Computed values

With DFT-r2SCAN, we obtain for ordered Cd0.5Zn0.5O (P3m1, No. 156) (+1.5% biaxial strain in the (0001) plane, other dimensions held) (remark: doubtful: it includes the strain energy of another functional's geometry) an E_strained − E_unstrained of 18.51 meV atom⁻¹. With MACE-MPA-0 (machine-learned potential), we obtain for AlCuPt2 (P4/mmm, No. 123) (+2.4% uniaxial strain along [001]) an E_strained − E_unstrained of 3.218 meV atom⁻¹ and a uniaxial stress σ (positive in tension) of 3.094 GPa. With SCAN, we obtain for AlIn6As4Sb3 (R3m, No. 160) (+2% biaxial strain in the (0001) plane) an E_strained − E_unstrained of 7.205 meV atom⁻¹ and an average in-plane stress (tensile positive) of 2.069 GPa. Calculations on wurtzite ZnS (P63mc) (-1.6% biaxial strain in the (0001) plane) with Stillinger-Weber (force field) yield an E_strained − E_unstrained of 3.969 meV atom⁻¹ and an average in-plane stress (tensile positive) of -2.246 GPa. Calculations on W2SrBaO8 (I-4, No. 82) (+0.75% biaxial strain in the (001) plane) with PET-OMat-S (machine-learned potential) yield an E_strained − E_unstrained of 0.627 meV atom⁻¹ and an average in-plane stress (tensile positive) of 0.800 GPa. With DFT (LDA), we obtain for gamma-gallium(II) selenide (+1% biaxial strain in the (0001) plane) an E_strained − E_unstrained of 1.683 meV atom⁻¹ and an average in-plane stress (tensile positive) of 1.153 GPa. With PET-MAD-S 1.6 (machine-learned potential), we obtain for SrGaAl2Si (P-3m1) (-1% uniaxial strain along [1-100]) an E_strained − E_unstrained of 0.558 meV atom⁻¹ and a uniaxial stress σ (positive in tension) of -0.732 GPa. With AM05, we obtain for CsPbBr2Cl (P4/mmm) (-2% biaxial strain in the (110) plane) an E_strained − E_unstrained of 4.027 meV atom⁻¹ and an average in-plane stress (tensile positive) of -0.856 GPa. Calculations on GeSi5 (P3m1, No. 156) (+0.75% biaxial strain in the (0001) plane) with DFT-PBEsol yield an E_strained − E_unstrained of 1.458 meV atom⁻¹ and an average in-plane stress (tensile positive) of 1.545 GPa. Calculations on Ca4Al6O13 (tetracalcium trialuminate) (I-43m, No. 217) (-1% biaxial strain in the (001) plane) with rigid-ion Morse (force field) yield an E_strained − E_unstrained of 0.853 meV atom⁻¹ and an average in-plane stress (tensile positive) of -0.945 GPa. With DFT-PBE, we obtain for brookite (titania) (-0.8% biaxial strain in the (010) plane) an E_strained − E_unstrained of 1.271 meV atom⁻¹ and an average in-plane stress (tensile positive) of -2.136 GPa. With DFT-PBEsol, we obtain for chalcopyrite-type zinc tin antimonide (+1.2% biaxial strain in the (001) plane) an E_strained − E_unstrained of 1.709 meV atom⁻¹ and an average in-plane stress (tensile positive) of 0.774 GPa. With MACE-MPA-0 (machine-learned potential), we obtain for spinel tricobalt tetrasulfide (+1.5% biaxial strain in the (001) plane) an E_strained − E_unstrained of 4.235 meV atom⁻¹ and an average in-plane stress (tensile positive) of 3.068 GPa. Calculations on Al4CuTi (Amm2, No. 38) (+0.5% biaxial strain in the (001) plane) with EAM (force field) yield an E_strained − E_unstrained of 0.241 meV atom⁻¹ and an average in-plane stress (tensile positive) of 0.465 GPa. With PET-OMat-S (machine-learned potential), we obtain for Rb2MgCaF6 (Fm-3m, No. 225) (-1% uniaxial strain along [001]) an E_strained − E_unstrained of 0.491 meV atom⁻¹ and a uniaxial stress σ (positive in tension) of -0.982 GPa. Calculations on Ta2Co (I4/mcm) (+2% biaxial strain in the (001) plane, other dimensions held) with SevenNet-l3i5 (machine-learned potential) yield an E_strained − E_unstrained of 18.30 meV atom⁻¹ and an average in-plane stress (tensile positive) of 9.001 GPa.